First-principles data

Cs4MgI6 [Im-3m, no. 229] was studied in r2SCAN+rVV10, where its bulk modulus equals 8 GPa.